Relaxed structures from a DFT study of these cases:
- a Si vacancy with added 2 H near the interface of HfSiO4 on Si(001)
- a Si vacancy near the interface of HfSiO4 on Si(001)

They can include metastable forms and reference structures, such as a clean host or a free molecule. Learned potentials proposed many of the starting structures, and made any amorphous part.

A periodic cell (H6Hf19O88Si122, charge +1, net moment 1 μB), relaxed in r2SCAN:
235
Lattice="10.8885 0 0 0 10.8885 0 -1.2979 0.0441 32.6726" pbc="T T T"
O 9.245 1.428 0.134
O 1.208 3.936 0.055
O 3.598 6.815 0.072
Si 0.255 5.224 0.439
Si 4.831 5.771 0.424
Si 5.631 10.245 0.432
Si 8.104 2.502 0.62
Si 7.437 8.649 0.604
Si 10.351 0.347 0.676
Si 2.284 2.882 0.73
Si 2.553 7.925 0.712
Si 9.333 4.181 1.715
Si 6.484 1.236 1.752
Si 6.458 6.872 1.776
Si 3.847 9.527 1.839
Si 3.849 4.147 1.887
Si 9.192 9.566 1.865
Si 1.045 1.411 2.029
Si 1.108 6.723 2.047
Si 5.194 2.682 3.134
Si 7.893 5.487 3.069
Si 10.561 8.169 3.204
Si 2.47 10.882 3.211
Si 7.859 0.021 3.263
Si 10.583 2.844 3.27
Si 5.13 8.146 3.26
Si 2.509 5.423 3.368
Si 6.568 4.083 4.477
Si 9.194 6.813 4.546
Si 1.085 9.521 4.549
Si 3.81 1.379 4.558
Si 9.23 1.421 4.581
Si 6.503 9.526 4.6
Si 1.083 4.096 4.666
Si 3.828 6.822 4.677
Si 5.148 0.015 5.937
Si 10.618 0.029 5.897
Si 7.883 2.766 5.933
Si 5.222 5.422 5.922
Si 10.576 5.482 5.94
Si 7.865 8.162 5.944
Si 2.445 2.701 5.962
Si 2.428 8.192 5.964
Si 1.077 1.35 7.321
Si 6.528 1.381 7.271
Si 3.822 4.084 7.274
Si 9.242 4.108 7.318
Si 1.057 6.825 7.292
Si 6.533 6.792 7.325
Si 3.792 9.554 7.321
Si 9.253 9.55 7.253
Si 7.894 0.015 8.619
Si 5.175 2.729 8.634
Si 2.439 5.45 8.613
Si -0.29 8.197 8.633
Si -0.283 2.732 8.673
Si 7.889 5.453 8.705
Si 5.155 8.172 8.667
Si 2.437 10.893 8.703
Si 3.825 1.393 10.012
Si 9.222 1.363 10.017
Si 1.108 4.101 10.006
Si 6.517 4.062 10.033
Si 3.77 6.803 10.001
Si 9.264 6.843 10.016
Si 1.055 9.521 10.03
Si 6.548 9.544 9.998
Si 5.222 0.038 11.374
Si 7.847 2.69 11.414
Si 2.502 2.769 11.377
Si 5.104 5.428 11.368
Si -0.254 5.484 11.355
Si 2.398 8.117 11.402
Si 7.908 8.219 11.399
Si -0.312 10.88 11.374
Si 1.119 1.361 12.617
Si 9.256 4.105 12.641
Si 6.618 6.682 12.578
Si 3.715 9.639 12.566
Si 3.817 4.11 12.835
Si 1.056 6.782 12.827
Si 9.239 9.564 12.814
Si 6.497 1.358 12.863
Si -0.212 2.753 13.936
Si 2.459 0.029 14.048
Si 7.864 5.394 14.07
Si 5.156 2.754 14.242
Si 2.429 5.437 14.216
Si -0.315 8.169 14.159
Si 7.886 10.901 14.228
H 4.277 7.737 14.415
H 5.724 8.978 14.796
Si 9.33 1.484 15.298
Si 1.038 4.02 15.44
Si 9.095 6.835 15.432
Si 1.134 9.564 15.41
Si 3.684 1.395 15.518
Si 3.772 6.866 15.529
Si 6.591 4.086 15.592
Si 6.632 9.62 15.804
Si -0.143 0.202 16.608
Si -0.501 5.315 16.601
Si 5.618 5.951 16.64
Si 8.358 2.985 16.816
Si 2.728 8.559 16.843
Si 2.01 2.436 16.909
Si 7.344 7.581 16.893
Si 4.918 10.834 16.867
O 9.348 4.229 17.268
O 0.909 1.253 17.362
O 3.867 9.658 17.497
H 9.958 10.342 17.617
O 0.326 6.211 17.665
H 5.17 5.637 18.021
O 5.331 0.875 18.149
O 8.206 2.038 18.099
O 2.064 8.246 18.298
O 2.366 2.975 18.386
O 7.635 7.519 18.499
Hf 0.572 7.183 19.327
O 3.132 0.652 19.648
Si 4.761 1.021 19.65
O -0.323 0.455 19.846
O 9.897 8.575 19.777
Hf 8.828 1.723 19.974
Hf 1.509 2.115 20.026
O 9.81 5.894 20.009
Hf 3.183 9.434 19.959
O 4.152 7.749 20.082
O -0.124 3.271 20.155
O 7.494 0.391 20.308
O 5.077 2.462 20.274
O 4.335 5.06 20.255
O 1.947 6.264 20.313
O 8.313 3.645 20.438
Hf 8.23 7.29 20.384
O 1.251 9.208 20.375
Si -0.248 9.849 20.526
O 5.184 10.548 20.493
Si 9.7 4.397 20.725
Si 3.517 6.386 20.733
Si 4.234 3.646 21.036
O 2.688 3.203 21.116
O 7.585 8.991 21.279
Si 6.611 10.366 21.457
O 7.037 6.228 21.665
O 1.378 0.96 21.905
O 9.32 1.67 22.109
O 3.157 9.774 22.078
O -0.647 9.918 22.086
O 9.937 4.736 22.301
O 3.612 6.593 22.312
O 9.288 7.367 22.347
O 4.889 3.907 22.526
O 5.726 9.249 22.618
Si 2.658 0.313 22.743
O 6.906 0.576 22.663
O 3.829 1.369 22.925
Si 8.012 1.677 23.132
Si 9.654 6.043 23.229
Hf 7.341 8.01 23.212
Hf -0.193 0.402 23.337
O 7.332 3.12 23.375
Hf 6.548 5.044 23.351
Hf 4.13 8.193 23.351
O 5.73 6.971 23.918
O 2.078 8.001 24.033
O 8.244 5.92 24.066
O 1.842 10.917 24.126
Hf 4.565 2.692 24.22
O 0.043 6.19 24.181
O 8.9 1.006 24.359
O 7.83 9.156 24.666
Si 1.339 6.822 24.889
O 5.667 1.305 25.023
O -0.242 10.025 24.966
O 5.617 4.388 25.178
O 2.44 5.668 25.214
O 3.97 9.223 25.176
O 2.999 3.115 25.341
Hf 1.74 9.433 25.742
Hf 8.855 10.33 25.811
Si 2.517 4.395 26.214
O 0.957 7.678 26.21
Si 5.904 1.101 26.588
Si 4.531 9.271 26.7
O 7.443 0.693 26.924
O 1.056 4.285 26.934
O -1.057 1.18 26.952
O 5.652 8.162 27.069
O 5.067 10.729 27.097
Hf 5.706 4.427 27.225
O 1.195 10.62 27.239
O 5.61 2.498 27.308
O 8.97 9.173 27.409
O 3.578 4.616 27.453
O 3.159 9.101 27.529
O 7.623 4.718 27.74
Si 0.204 0.781 27.825
O 1.133 2.02 28.392
O 5.184 6.146 28.65
Si 5.798 7.653 28.629
Hf 8.402 1.106 28.685
Hf 0.595 4.096 28.781
O 9.565 3.211 28.892
Si 8.466 8.896 28.91
Si 8.643 4.605 28.99
O 7.38 7.681 29.009
O 3.543 0.849 29.055
O -0.926 5.616 29.058
O -0.595 0.314 29.192
O 5.248 3.812 29.543
O 7.835 10.273 29.471
Si 2.314 1.699 29.571
O 1.617 5.719 29.639
O 4.902 8.571 29.591
Hf 3.673 5.048 29.694
Hf 3.343 9.782 29.656
O 7.168 2.079 29.791
O -1.089 8.515 29.82
O 2.406 3.31 29.894
O 1.612 8.77 29.922
O 7.72 4.558 30.334
Si 6.544 3.408 30.429
Hf 0.175 7.02 30.384
O 1.582 0.665 30.598
Hf 0.197 10.101 30.731
O 3.983 5.384 31.586
O 3.847 10.266 31.56
O -0.951 6.103 31.716
H 6.567 8.288 31.91
O 6.106 3.198 31.965
O -1.038 10.79 32.042
O 0.403 8.425 32.056
H 1.691 2.217 32.317

A periodic cell (H6Hf19O88Si122), relaxed in r2SCAN:
235
Lattice="10.8885 0 0 0 10.8885 0 -1.2979 0.0441 32.6726" pbc="T T T"
O 1.216 3.939 0.045
O 9.25 1.431 0.126
O 3.597 6.815 0.059
Si 0.259 5.222 0.442
Si 4.832 5.774 0.426
Si 5.637 10.247 0.43
Si 8.109 2.501 0.622
Si 7.443 8.652 0.602
Si 10.354 0.35 0.677
Si 2.291 2.885 0.729
Si 2.556 7.925 0.712
Si 9.338 4.18 1.716
Si 6.49 1.236 1.754
Si 6.463 6.874 1.772
Si 3.854 9.527 1.834
Si 3.854 4.149 1.889
Si 9.198 9.567 1.865
Si 1.053 1.413 2.024
Si 1.114 6.723 2.047
Si 5.201 2.683 3.135
Si 7.898 5.49 3.067
Si 10.568 8.171 3.205
Si 2.479 10.883 3.207
Si 7.866 0.022 3.265
Si 10.591 2.844 3.27
Si 5.137 8.148 3.259
Si 2.516 5.425 3.371
Si 6.576 4.086 4.476
Si 9.2 6.814 4.545
Si 1.097 9.521 4.547
Si 3.819 1.377 4.557
Si 9.239 1.421 4.583
Si 6.511 9.525 4.602
Si 1.091 4.095 4.668
Si 3.838 6.824 4.677
Si 5.159 0.017 5.941
Si 10.633 0.029 5.895
Si 7.893 2.77 5.931
Si 5.231 5.423 5.924
Si 10.582 5.482 5.939
Si 7.876 8.164 5.948
Si 2.454 2.697 5.961
Si 2.438 8.192 5.966
Si 1.09 1.347 7.325
Si 6.538 1.39 7.271
Si 3.834 4.077 7.272
Si 9.252 4.109 7.32
Si 1.063 6.826 7.292
Si 6.545 6.792 7.33
Si 9.274 9.549 7.253
Si 3.803 9.553 7.326
Si 7.919 0.027 8.605
Si 5.186 2.732 8.644
Si 2.442 5.44 8.601
Si -0.274 8.197 8.643
Si -0.271 2.732 8.674
Si 7.904 5.451 8.71
Si 5.168 8.171 8.673
Si 2.447 10.894 8.709
Si 3.845 1.387 10.02
Si 9.24 1.365 10.025
Si 1.118 4.097 10.013
Si 6.522 4.072 10.044
Si 3.768 6.781 9.987
Si 9.273 6.847 10.026
Si 1.08 9.511 10.046
Si 6.582 9.563 9.978
Si 7.858 2.694 11.417
Si 2.518 2.766 11.382
Si -0.241 5.485 11.361
Si 5.139 5.463 11.368
Si 2.452 8.129 11.403
Si 7.896 8.203 11.387
Si -0.291 10.876 11.381
Si 5.221 10.897 11.361
Si 1.177 1.318 12.631
Si 4.017 9.364 12.639
Si 9.226 4.148 12.653
Si 6.361 6.971 12.656
Si 6.5 1.342 12.845
Si 3.843 4.124 12.825
Si 1.088 6.79 12.819
Si 9.239 9.55 12.801
Si -0.209 2.742 13.918
Si 7.76 5.517 14.004
Si 2.604 10.795 13.975
Si 5.167 2.746 14.233
Si 2.446 5.435 14.221
Si -0.3 8.168 14.154
Si 7.883 10.884 14.224
H 4.281 7.728 14.607
H 5.688 8.984 14.887
Si 9.342 1.464 15.29
Si 1.045 4.009 15.425
Si 9.087 6.829 15.412
Si 1.192 9.562 15.37
Si 3.694 1.353 15.49
Si 6.612 4.108 15.549
Si 3.749 6.807 15.652
Si 6.64 9.623 15.846
Si -0.101 0.187 16.575
Si -0.5 5.308 16.575
Si 5.639 5.911 16.695
Si 8.367 2.985 16.785
Si 2.023 2.42 16.883
Si 7.35 7.571 16.896
Si 2.719 8.549 16.865
Si 4.92 10.832 16.889
O 9.364 4.216 17.261
O 0.919 1.246 17.373
O 3.861 9.655 17.541
H 10.02 10.294 17.579
O 0.304 6.217 17.658
O 8.191 2.055 18.087
H 5.29 5.563 18.096
O 5.309 0.896 18.165
O 2.019 8.295 18.323
O 2.376 2.967 18.367
O 7.636 7.514 18.511
Hf 0.547 7.183 19.316
O 3.116 0.658 19.668
Si 4.744 1.029 19.663
O -0.338 0.459 19.841
O 9.884 8.58 19.783
Hf 3.153 9.436 19.924
Hf 8.813 1.733 19.951
Hf 1.493 2.116 19.989
O 9.795 5.895 20.016
O -0.143 3.273 20.145
O 4.128 7.755 20.084
O 7.489 0.394 20.305
O 5.06 2.467 20.296
O 4.314 5.066 20.264
O 1.926 6.264 20.301
O 8.295 3.649 20.443
Hf 8.221 7.295 20.382
O 1.237 9.218 20.41
Si -0.262 9.856 20.529
O 5.175 10.554 20.497
Si 9.685 4.397 20.725
Si 3.491 6.393 20.73
Si 4.204 3.65 21.04
O 2.66 3.205 21.102
O 7.57 8.994 21.279
Si 6.6 10.372 21.45
O 7.021 6.232 21.671
O 1.358 0.967 21.901
O 9.306 1.684 22.107
O 3.15 9.782 22.079
O -0.679 9.931 22.086
O 9.924 4.738 22.302
O 3.582 6.601 22.311
O 9.272 7.37 22.36
O 4.855 3.919 22.533
O 5.715 9.254 22.62
Si 2.641 0.319 22.732
O 6.893 0.579 22.66
O 3.807 1.381 22.927
Si 7.995 1.684 23.123
Si 9.636 6.042 23.233
Hf 7.321 8.015 23.209
Hf -0.209 0.417 23.325
Hf 6.525 5.054 23.342
Hf 4.106 8.207 23.334
O 7.298 3.12 23.372
O 5.709 6.975 23.91
O 2.055 8.007 24.031
O 1.827 0.034 24.119
O 8.226 5.91 24.07
Hf 4.558 2.693 24.218
O 0.024 6.187 24.188
O 8.881 1.016 24.357
O 7.816 9.155 24.672
Si 1.32 6.828 24.889
O 5.653 1.299 25.024
O -0.257 10.036 24.961
O 5.605 4.393 25.183
O 2.424 5.677 25.218
O 3.954 9.226 25.17
O 2.99 3.123 25.339
Hf 1.725 9.441 25.73
Hf 8.842 10.338 25.801
Si 2.509 4.401 26.213
O 0.938 7.688 26.208
Si 5.892 1.099 26.588
Si 4.516 9.268 26.693
O 7.433 0.7 26.925
O 1.049 4.287 26.937
O -1.066 1.188 26.952
O 5.637 8.156 27.059
O 5.062 10.721 27.098
Hf 5.697 4.425 27.223
O 1.193 10.634 27.228
O 5.592 2.496 27.306
O 8.968 9.187 27.406
O 3.57 4.622 27.451
O 3.146 9.102 27.525
O 7.617 4.712 27.737
Si 0.198 0.786 27.822
O 1.125 2.024 28.394
O 5.183 6.146 28.649
Si 5.792 7.654 28.619
Hf 8.398 1.105 28.684
Hf 0.589 4.099 28.784
O 9.56 3.21 28.895
Si 8.464 8.899 28.905
O 3.536 0.855 29.05
Si 8.638 4.603 28.988
O 7.377 7.684 28.993
O -0.933 5.616 29.055
O -0.598 0.311 29.187
O 5.241 3.811 29.543
O 7.832 10.273 29.472
Si 2.309 1.702 29.571
O 1.612 5.721 29.64
O 4.9 8.574 29.582
Hf 3.67 5.051 29.697
Hf 3.343 9.787 29.657
O 7.161 2.082 29.784
O -1.091 8.514 29.816
O 2.402 3.313 29.894
O 1.614 8.775 29.921
O 7.713 4.56 30.331
Si 6.538 3.408 30.43
Hf 0.172 7.021 30.391
O 1.58 0.667 30.597
Hf 0.195 10.101 30.732
O 3.982 5.386 31.583
O 3.854 10.272 31.553
O -0.954 6.1 31.714
H 6.573 8.294 31.906
O 6.106 3.196 31.964
O -1.042 10.791 32.035
O 0.401 8.424 32.053
H 1.701 2.226 32.313

A periodic cell (H6Hf19O88Si122, charge +2, net moment 2 μB), relaxed in r2SCAN:
235
Lattice="10.8885 0 0 0 10.8885 0 -1.2979 0.0441 32.6726" pbc="T T T"
O 1.195 3.942 0.071
O 3.598 6.825 0.093
O 9.242 1.439 0.155
Si 0.25 5.239 0.428
Si 4.829 5.775 0.415
Si 5.622 10.249 0.425
Si 8.1 2.516 0.62
Si 7.434 8.655 0.599
Si 10.35 0.355 0.679
Si 2.277 2.885 0.727
Si 2.544 7.935 0.706
Si 9.329 4.197 1.726
Si 6.475 1.246 1.752
Si 6.454 6.88 1.774
Si 3.838 9.537 1.844
Si 3.843 4.152 1.886
Si 9.183 9.573 1.869
Si 1.042 1.422 2.039
Si 1.097 6.735 2.053
Si 5.188 2.691 3.133
Si 7.881 5.499 3.074
Si 10.551 8.18 3.206
Si 2.462 10.889 3.216
Si 7.852 0.036 3.26
Si 10.573 2.857 3.272
Si 5.119 8.153 3.257
Si 2.497 5.425 3.362
Si 6.564 4.086 4.48
Si 9.193 6.815 4.55
Si 3.811 1.382 4.557
Si 9.226 1.425 4.583
Si 1.08 9.524 4.553
Si 6.504 9.525 4.594
Si 1.082 4.096 4.671
Si 3.825 6.823 4.673
Si 5.146 0.019 5.934
Si 10.612 0.033 5.899
Si 7.878 2.772 5.935
Si 5.215 5.426 5.922
Si 10.57 5.484 5.942
Si 7.86 8.168 5.945
Si 2.442 2.702 5.964
Si 2.421 8.192 5.961
Si 1.081 1.344 7.319
Si 6.532 1.373 7.267
Si 3.825 4.079 7.273
Si 9.245 4.103 7.319
Si 1.063 6.82 7.29
Si 6.536 6.788 7.322
Si 3.798 9.546 7.312
Si 9.256 9.547 7.253
Si 7.893 0.011 8.62
Si 5.175 2.725 8.631
Si 2.44 5.447 8.614
Si -0.29 8.193 8.629
Si -0.281 2.728 8.671
Si 7.89 5.451 8.704
Si 5.157 8.169 8.664
Si 2.439 10.889 8.698
Si 3.834 1.38 10.007
Si 9.23 1.354 10.012
Si 1.114 4.092 10.003
Si 6.521 4.052 10.028
Si 3.779 6.795 9.997
Si 9.271 6.837 10.012
Si 1.066 9.508 10.024
Si 6.552 9.535 9.995
Si 5.225 0.03 11.372
Si 7.853 2.682 11.409
Si 2.506 2.76 11.375
Si 5.107 5.416 11.363
Si -0.248 5.476 11.351
Si 2.405 8.109 11.401
Si 7.916 8.212 11.393
Si -0.306 10.871 11.369
Si 1.128 1.348 12.613
Si 9.265 4.094 12.635
Si 6.635 6.662 12.569
Si 3.715 9.636 12.565
Si 3.825 4.098 12.83
Si 1.066 6.769 12.82
Si 9.248 9.552 12.807
Si 6.506 1.347 12.855
Si -0.207 2.744 13.934
Si 2.462 0.022 14.053
Si 7.877 5.379 14.067
Si 5.163 2.744 14.24
Si 2.437 5.428 14.217
Si -0.306 8.157 14.155
Si 7.892 10.891 14.225
H 4.282 7.724 14.413
H 5.741 8.962 14.781
Si 9.334 1.473 15.292
Si 1.045 4.01 15.434
Si 9.099 6.829 15.424
Si 1.137 9.55 15.405
Si 3.691 1.391 15.514
Si 3.777 6.857 15.532
Si 6.598 4.078 15.586
Si 6.639 9.608 15.796
Si -0.143 0.186 16.604
Si -0.493 5.312 16.604
Si 5.623 5.939 16.641
Si 8.365 2.974 16.818
Si 2.73 8.552 16.847
Si 2.011 2.426 16.913
Si 7.349 7.572 16.896
Si 4.925 10.825 16.864
O 0.915 1.238 17.34
O 9.355 4.22 17.256
O 3.875 9.648 17.472
H 9.96 10.328 17.615
O 0.333 6.21 17.659
H 5.178 5.616 18.021
O 5.336 0.861 18.146
O 8.216 2.024 18.094
O 2.057 8.253 18.296
O 2.362 2.966 18.385
O 7.643 7.512 18.496
Hf 0.575 7.182 19.332
O 3.134 0.646 19.641
Si 4.764 1.016 19.648
O -0.319 0.45 19.846
O 9.898 8.573 19.777
Hf 8.832 1.716 19.981
Hf 1.514 2.114 20.043
O 9.815 5.89 20.005
Hf 3.183 9.434 19.989
O 4.155 7.749 20.064
O -0.119 3.268 20.156
O 4.342 5.06 20.248
O 7.492 0.389 20.309
O 5.077 2.461 20.263
O 1.954 6.262 20.306
O 8.317 3.641 20.43
Hf 8.234 7.287 20.39
O 1.25 9.195 20.386
Si -0.248 9.844 20.531
O 5.183 10.546 20.497
Si 9.703 4.394 20.724
Si 3.525 6.387 20.725
Si 4.242 3.647 21.031
O 2.696 3.206 21.119
O 7.584 8.988 21.28
Si 6.611 10.363 21.462
O 7.04 6.225 21.664
O 1.382 0.957 21.907
O 9.32 1.667 22.109
O 3.157 9.772 22.089
O -0.648 9.918 22.089
O 9.937 4.734 22.299
O 3.62 6.601 22.303
O 9.292 7.364 22.343
O 4.897 3.907 22.52
O 5.726 9.245 22.622
O 6.907 0.573 22.667
Si 2.66 0.313 22.752
O 3.832 1.367 22.923
Si 8.012 1.674 23.134
Si 9.659 6.041 23.228
Hf 7.344 8.006 23.214
Hf -0.194 0.401 23.342
Hf 6.555 5.041 23.349
O 7.335 3.119 23.376
Hf 4.137 8.186 23.364
O 5.734 6.966 23.922
O 2.081 8.003 24.037
O 1.841 0.033 24.132
O 8.248 5.923 24.064
Hf 4.565 2.694 24.214
O 0.049 6.188 24.178
O 8.901 1.004 24.361
O 7.831 9.154 24.667
Si 1.343 6.822 24.889
O 5.667 1.314 25.025
O -0.242 10.024 24.971
O 5.618 4.389 25.175
O 2.447 5.67 25.214
O 3.966 9.228 25.183
O 3.002 3.114 25.34
Hf 1.734 9.433 25.744
Hf 8.851 10.328 25.812
Si 2.52 4.395 26.21
O 0.96 7.676 26.213
Si 5.903 1.108 26.589
Si 4.53 9.282 26.704
O 7.439 0.687 26.923
O 1.057 4.288 26.928
O -1.062 1.182 26.952
O 5.656 8.179 27.078
O 5.052 10.745 27.1
Hf 5.709 4.434 27.216
O 5.629 2.506 27.317
O 1.186 10.608 27.256
O 8.964 9.175 27.413
O 3.578 4.613 27.454
O 3.161 9.103 27.539
O 7.621 4.734 27.739
Si 0.198 0.782 27.825
O 1.131 2.021 28.388
O 5.179 6.153 28.646
Si 5.792 7.66 28.634
Hf 8.394 1.115 28.681
Hf 0.594 4.1 28.772
O 9.563 3.225 28.887
Si 8.455 8.905 28.912
Si 8.642 4.618 28.987
O 7.373 7.688 29.023
O 3.539 0.849 29.063
O -0.926 5.63 29.057
O -0.606 0.328 29.196
O 7.829 10.284 29.474
Si 2.309 1.702 29.569
O 5.247 3.818 29.551
O 1.616 5.725 29.633
O 4.893 8.571 29.603
Hf 3.333 9.779 29.642
Hf 3.672 5.051 29.68
O 7.175 2.086 29.81
O -1.097 8.527 29.824
O 2.401 3.314 29.893
O 1.597 8.77 29.92
O 7.723 4.571 30.335
Si 6.547 3.42 30.429
Hf 0.173 7.029 30.36
O 1.573 0.672 30.6
Hf 0.188 10.109 30.724
O 3.976 5.393 31.582
O 3.831 10.264 31.563
O -0.948 6.116 31.714
H 6.568 8.294 31.907
O 6.111 3.219 31.971
O 0.399 8.432 32.056
O -1.037 10.796 32.054
H 1.673 2.219 32.309

A periodic cell (H6Hf19O88Si122, charge -2), relaxed in r2SCAN:
235
Lattice="10.8885 0 0 0 10.8885 0 -1.2979 0.0441 32.6726" pbc="T T T"
O 9.258 1.426 0.134
O 1.221 3.938 0.057
O 3.599 6.813 0.06
Si 4.835 5.771 0.427
Si 5.637 10.244 0.429
Si 0.263 5.221 0.453
Si 8.118 2.497 0.634
Si 7.445 8.651 0.615
Si 10.361 0.343 0.687
Si 2.296 2.886 0.746
Si 2.559 7.923 0.718
Si 9.341 4.18 1.729
Si 6.491 1.235 1.76
Si 6.464 6.87 1.781
Si 3.853 9.531 1.839
Si 3.858 4.152 1.902
Si 9.2 9.567 1.88
Si 1.056 1.411 2.037
Si 1.115 6.725 2.057
Si 5.204 2.684 3.149
Si 7.9 5.488 3.084
Si 10.57 8.172 3.223
Si 2.48 10.884 3.225
Si 7.865 0.023 3.279
Si 10.594 2.843 3.285
Si 5.136 8.15 3.266
Si 2.518 5.43 3.385
Si 6.577 4.086 4.498
Si 3.818 1.383 4.576
Si 9.237 1.424 4.6
Si 9.202 6.814 4.566
Si 1.094 9.525 4.57
Si 6.507 9.525 4.616
Si 1.092 4.099 4.684
Si 3.837 6.834 4.691
Si 10.625 0.033 5.92
Si 5.232 5.435 5.938
Si 5.154 0.015 5.958
Si 2.455 2.708 5.984
Si 7.892 2.768 5.956
Si 10.588 5.485 5.963
Si 2.439 8.2 5.988
Si 7.871 8.164 5.965
Si 1.085 1.357 7.346
Si 6.531 1.38 7.293
Si 3.836 4.101 7.29
Si 9.251 4.113 7.343
Si 1.07 6.835 7.318
Si 9.259 9.549 7.277
Si 6.543 6.796 7.357
Si 3.796 9.562 7.356
Si 5.184 2.744 8.644
Si 2.459 5.466 8.642
Si 7.893 10.897 8.644
Si 2.437 0.021 8.736
Si -0.275 2.739 8.699
Si 7.905 5.453 8.736
Si -0.281 8.201 8.658
Si 5.164 8.175 8.7
Si 3.836 1.43 10.028
Si 9.223 1.36 10.036
Si 1.12 4.119 10.031
Si 6.547 9.549 10.046
Si 6.521 4.058 10.059
Si 3.785 6.811 10.054
Si 9.276 6.856 10.052
Si 1.056 9.521 10.067
Si 5.191 0.071 11.369
Si 7.858 2.677 11.44
Si 2.507 2.798 11.408
Si 5.147 5.423 11.39
Si -0.227 5.497 11.389
Si 2.416 8.161 11.431
Si 7.911 8.194 11.428
Si -0.325 10.884 11.403
Si 1.112 1.379 12.634
Si 9.298 4.077 12.658
Si 6.593 6.71 12.688
Si 3.783 9.626 12.656
Si 9.209 9.572 12.848
Si 6.501 1.331 12.885
Si 3.821 4.151 12.871
Si 1.098 6.801 12.861
H 4.66 8.876 13.581
H 5.769 7.445 13.687
Si -0.198 2.744 13.948
Si 2.434 0.057 14.014
Si 7.919 5.348 14.028
Si 5.156 2.746 14.247
Si -0.308 8.184 14.174
Si 2.537 5.562 14.294
Si 7.795 10.817 14.306
Si 9.32 1.443 15.273
Si 1.085 4.057 15.392
Si 9.075 6.839 15.42
Si 3.986 7.065 15.406
Si 1.179 9.559 15.427
Si 3.693 1.357 15.524
Si 6.599 4.1 15.568
Si 6.441 9.442 15.68
Si -0.498 5.304 16.549
Si -0.113 0.212 16.605
Si 5.602 5.937 16.656
Si 8.36 2.976 16.762
Si 2.798 8.467 16.789
Si 4.951 10.756 16.838
Si 2.026 2.462 16.868
Si 7.302 7.594 16.868
O 9.367 4.207 17.229
O 0.91 1.294 17.406
O 3.843 9.648 17.604
H 9.998 10.364 17.631
O 0.296 6.169 17.682
H 5.261 5.516 18.043
O 5.308 0.868 18.124
O 8.202 2.079 18.099
O 2.087 8.207 18.29
O 2.382 3.005 18.364
O 7.64 7.496 18.504
Hf 0.58 7.183 19.277
Si 4.751 1.021 19.614
O 3.119 0.661 19.661
O -0.332 0.478 19.844
O 9.906 8.574 19.775
Hf 3.179 9.414 19.768
Hf 8.819 1.754 19.933
Hf 1.491 2.099 19.921
O 9.8 5.897 20.025
O -0.15 3.264 20.14
O 4.126 7.752 20.16
O 7.511 0.404 20.306
O 5.062 2.459 20.265
O 4.295 5.064 20.267
O 1.904 6.262 20.342
Hf 8.242 7.302 20.333
O 1.268 9.262 20.323
O 8.297 3.656 20.48
Si -0.235 9.862 20.493
O 5.189 10.553 20.468
Si 9.698 4.401 20.726
Si 3.47 6.38 20.756
Si 4.19 3.631 21.007
O 2.654 3.173 21.081
O 7.58 8.994 21.261
Si 6.606 10.372 21.415
O 7.03 6.236 21.665
O 1.352 0.969 21.902
O 9.308 1.681 22.128
O 3.15 9.771 22.07
O -0.64 9.916 22.06
O 9.953 4.736 22.305
O 3.567 6.556 22.347
O 9.272 7.37 22.385
O 4.855 3.902 22.504
O 5.72 9.245 22.599
Si 2.64 0.302 22.704
O 6.892 0.556 22.653
O 3.808 1.363 22.932
Si 7.981 1.668 23.122
Si 9.634 6.032 23.235
Hf 7.314 8.01 23.172
Hf -0.207 0.416 23.289
Hf 6.516 5.07 23.294
Hf 4.082 8.217 23.276
O 7.247 3.085 23.383
O 5.709 6.966 23.881
O 2.033 8 24.02
O 8.224 5.861 24.063
O 1.83 10.912 24.105
Hf 4.602 2.673 24.175
O 0.011 6.17 24.216
O 8.864 0.995 24.36
O 7.816 9.117 24.676
Si 1.315 6.819 24.889
O 5.672 1.277 25.022
O -0.253 10.026 24.95
O 5.614 4.393 25.185
O 2.426 5.675 25.224
O 3.948 9.196 25.159
O 3.035 3.122 25.316
Hf 1.715 9.44 25.693
Hf 8.841 10.316 25.773
Si 2.536 4.386 26.195
O 0.946 7.685 26.21
Si 5.899 1.081 26.583
Si 4.513 9.249 26.678
O 7.435 0.667 26.931
O 1.077 4.255 26.928
O -1.06 1.18 26.955
O 5.644 8.148 27.055
O 5.054 10.708 27.086
Hf 5.711 4.408 27.192
O 1.211 10.63 27.214
O 5.615 2.478 27.311
O 3.587 4.606 27.447
O 8.984 9.184 27.406
O 3.16 9.082 27.536
O 7.632 4.699 27.728
Si 0.206 0.768 27.813
O 1.128 2.006 28.401
O 5.199 6.129 28.644
Si 5.804 7.639 28.611
Hf 8.409 1.082 28.674
Hf 0.605 4.087 28.772
O 9.575 3.199 28.89
Si 8.478 8.886 28.898
Si 8.649 4.59 28.979
O -0.921 5.603 29.05
O 7.39 7.671 28.982
O 3.534 0.837 29.06
O -0.586 0.285 29.18
O 7.843 10.255 29.477
Si 2.308 1.687 29.58
O 5.248 3.79 29.559
O 1.623 5.709 29.633
O 4.917 8.552 29.588
Hf 3.356 9.761 29.645
Hf 3.689 5.034 29.689
O 7.183 2.067 29.786
O -1.083 8.496 29.816
O 2.409 3.301 29.891
O 1.621 8.766 29.924
O 7.726 4.547 30.323
Si 6.554 3.391 30.43
Hf 0.182 7.007 30.393
O 1.572 0.669 30.616
Hf 0.2 10.092 30.738
O 3.86 10.255 31.548
O 3.98 5.385 31.579
O -0.943 6.09 31.715
H 6.577 8.295 31.918
O 6.126 3.187 31.966
O -1.04 10.782 32.04
O 0.405 8.415 32.053
H 1.707 2.231 32.327
